compound & symmetry & system & theory & remark & area-normalized bulk ballistic conductance G$_{bal}$/A along [001] at room temperature [×10¹⁵ S/m²] \\
\hline
HfAl$_3$ & I4/mmm, no. 139 & D0_22 structure & RPBE on rescaled r²SCAN geometries & not checked against measurements & 0.463 \\